InGa₃Al₂N₆ (space group C2) by DFT-r2SCAN → cell length a 10.11 angstrom, cell parameter along the b axis 4.542 angstrom, c-axis lattice parameter 6.410 angstrom
Cu3Au-type MnNi₃ by DFT-r2SCAN → cell length a 3.548 angstrom [measured: a = 3.58 Å (cP4)]
WVS2Te2 (space group P-6m2) by r2SCAN+D3(BJ) → cell length a 3.366 angstrom, c-axis lattice parameter 12.98 angstrom
PdHF₆ (space group C2/m) by r2SCAN+D3(BJ) → cell length a 5.013 angstrom, cell parameter along the b axis 8.274 angstrom, c-axis lattice parameter 5.159 angstrom
Cs2NaGaF6 (space group R-3m), Cd substituting for Na, 1 in 4 by DFT-r2SCAN → cell length a 6.271 angstrom, c-axis lattice parameter 30.67 angstrom, average distance from the dopant site to its 6 nearest neighbors 2.464 angstrom, ΔV_atom/V_atom 3.123 %
La₅AgIn₄ (space group P4/mmm) by DFT-r2SCAN → cell length a 3.779 angstrom, c-axis lattice parameter 21.20 angstrom, crystallographic density Dx 6.922 g cm⁻³, mean NN distance 3.393 angstrom, shortest nearest-neighbor distance 3.320 angstrom
Ga₃Al₂N₂As₃ (space group Cm), Al-site Pb (next to 2 N), 1 out of 8 by DFT-PBEsol → cell length a 19.04 angstrom, cell parameter along the b axis 3.684 angstrom, c-axis lattice parameter 5.224 angstrom, average distance from the dopant site to its 2 nearest neighbors 2.570 angstrom, ΔV_atom/V_atom 2.766 %
Nb₂WCo₈Al (space group R3m), W-site Re, 1 out of 4 by DFT-PBEsol → cell length a 4.650 angstrom, c-axis lattice parameter 22.81 angstrom, average distance from the dopant site to its 16 nearest neighbors 2.748 angstrom, ΔV_atom/V_atom -0.076 %
Zr₃RuRh₂ (space group P4/mmm), Ru-site Mn, 1 out of 4 by DFT-r2SCAN → cell length a 3.262 angstrom, c-axis lattice parameter 9.821 angstrom, average distance from the dopant site to its 8 nearest neighbors 2.796 angstrom, ΔV_atom/V_atom -0.619 %
Ba₂Ag₃GaAl₄ (space group C222), Ba-site Ca, 1 out of 6 by DFT-r2SCAN → cell length a 6.402 angstrom, cell parameter along the b axis 6.440 angstrom, c-axis lattice parameter 11.14 angstrom, average distance from the dopant site to its 16 nearest neighbors 3.481 angstrom, ΔV_atom/V_atom -2.123 %
Au₈Ag₃Al₂ (space group Cmmm) by DFT-r2SCAN (remark: doubtful: the k-mesh, or the interpolation on it, may be too coarse) → cell length a 7.450 angstrom, cell parameter along the b axis 15.03 angstrom, c-axis lattice parameter 4.271 angstrom
TiFeTe (space group F-43m), Cl substituting for Te, 1 in 16 by DFT-r2SCAN → cell length a 5.834 angstrom, average distance from the dopant site to its 4 nearest neighbors 2.481 angstrom, ΔV_atom/V_atom -0.504 %
Y₄CoPd (space group C2/c) by DFT-r2SCAN → cell length a 8.801 angstrom, cell parameter along the b axis 13.29 angstrom, c-axis lattice parameter 6.202 angstrom, crystallographic density Dx 5.737 g cm⁻³, mean NN distance 2.818 angstrom, lattice parameter β (conventional cell) 123.8 degrees
ScCo₄Zn (space group F4̄3m) by DFT-r2SCAN → cell length a 6.764 angstrom
Bi3AsS6 (space group Cmc21), Sb substituting for S (next to 1 As and 3 Bi), 1 in 24 by DFT-HSE06 → cell length a 10.78 angstrom, cell parameter along the b axis 14.03 angstrom, c-axis lattice parameter 7.227 angstrom, average distance from the dopant site to its 4 nearest neighbors 3.096 angstrom, ΔV_atom/V_atom 3.477 %
Hf₄ZrS₆Se₄ (space group P3m1) by r2SCAN+D3(BJ) → cell length a 3.685 angstrom, c-axis lattice parameter 30.04 angstrom
Hg₅ZnS₆ (space group P3m1), Hg-site Ag (site 2 of 5), 1 out of 20 by DFT-r2SCAN → cell length a 4.099 angstrom, c-axis lattice parameter 20.38 angstrom, average distance from the dopant site to its 4 nearest neighbors 2.494 angstrom, ΔV_atom/V_atom -0.706 %
rock-salt stannous selenide, Sn-site Fe, 1 out of 16 by DFT-r2SCAN (remark: doubtful: the cells may differ in a second way, such as a distortion that only some of them made, so their differences needn't come from the stated change) → cell length a 6.036 angstrom, average distance from the dopant site to its 6 nearest neighbors 2.917 angstrom, ΔV_atom/V_atom 0.605 %
Cd3Sn3WO12 (space group R3) by DFT-HSE06 → cell length a 9.474 angstrom, c-axis lattice parameter 8.962 angstrom
BaLaSi2 (space group P21/m) by DFT-r2SCAN → cell length a 4.666 angstrom, cell parameter along the b axis 6.755 angstrom, c-axis lattice parameter 7.782 angstrom
CsPbAs (space group Cm), Cs-site Ba, 1 out of 12 by DFT-r2SCAN → cell length a 7.591 angstrom, cell parameter along the b axis 4.455 angstrom, c-axis lattice parameter 7.227 angstrom, average distance from the dopant site to its 3 nearest neighbors 3.175 angstrom, ΔV_atom/V_atom 0.053 %
Ba₂TaAs₃, (100) thin film, thickness ≈ 13 Å, indices referred to the ordered cell by DFT-PBEsol → cell length a 5.684 angstrom, cell parameter along the b axis 9.043 angstrom, mean NN distance 2.763 angstrom, z_max − z_min of the atomic positions 10.48 angstrom
Rb3PtH5 (space group P4/mbm), Ga substituting for Pt, 1 in 4 by DFT-HSE06 → cell length a 8.030 angstrom, c-axis lattice parameter 5.916 angstrom, average distance from the dopant site to its 4 nearest neighbors 1.596 angstrom, ΔV_atom/V_atom 4.618 %
TiNbW2Al12 (space group Pmmm) by DFT-r2SCAN → cell length a 3.803 angstrom, cell parameter along the b axis 7.623 angstrom, c-axis lattice parameter 8.396 angstrom